First-principles data

We ran PBEsol on HSE06 geometries on Rh on Ga's site in wurtzite GaN (P63mc) (charge 0, spin 1, about C3v symmetry, nucleus: Ga with 4 N at 1.94 to 1.95 Å, 6.39 Å from the atom with the most spin, mean of 6 alike) (remark: the isotropic part lacks core polarization) and found that its ⁶⁹Ga isotropic hyperfine coupling is 4.36 MHz and its ⁶⁹Ga anisotropic hyperfine parameter b (A∥ = a + 2b) is 0.36 MHz.